Computed values

Cu1 O1, 2D sheet by SevenNet-0 (machine-learned potential) (remark: doubtful; without LO-TO splitting) → highest phonon wavenumber at q = 0 (without LO–TO splitting) 479 1/cm
Ag1 Au1 Bi1 Pd1 in #166, at 20 GPa by PET-MAD-S 1.6 (machine-learned potential) → atomic volume 16.9 Å³/atom
Bi2 Se2 Te1, 2D sheet, isotropic in-plane strain of -1% by PBE → electron affinity 4.74 eV
Na2NbBiO6 in R-3 by MACE-MPA-0 (machine-learned potential) → polycrystalline shear modulus in the Voigt-Reuss-Hill approximation 49.26 GPa, Young's modulus E in the Hill approximation 129.7 GPa, C11 216.4 GPa, C12 74.50 GPa, C13 77.42 GPa, C33 173.4 GPa